Simulation summary

reaction Ni(Me-amd)* + O* → Ni* + CH3NC(CH3)(O)NCH3* on Ni(111), Me-amd: N,N'-dimethylacetamidinate by harmonic transition-state theory on rev-vdW-DF2 (remark: this method missed its lab check on barriers) → log10 of the forward rate constant in site⁻¹ s⁻¹ at 200 °C and unit coverages -8.2, log10 of the forward rate constant in site⁻¹ s⁻¹ at 300 °C and unit coverages -4.6, log10 of the forward rate constant in site⁻¹ s⁻¹ at 400 °C and unit coverages -2.1, log10 of the reverse reaction rate per site in s⁻¹ at unit coverages and 300 °C 9.1
the reaction CHC* → C2* + H* on Mo(110) precovered with 14.3 O per nm², 1.12 nm² cell by harmonic transition-state theory on optB88-vdW//rev-vdW-DF2 (remark: the same calculation in rev-vdW-DF2 missed its lab check on clean surfaces' barriers; the surface itself rearranges; the layer rearranges into a higher form than its reference, and a lower one may exist; the search may have missed a lower arrangement of the layer; no saddle, and the path may rise further) → log10(kf/s⁻¹) at 200 °C -8.7, log10(kf/s⁻¹) at 300 °C -5.0, log10(kf/s⁻¹) at 400 °C -2.3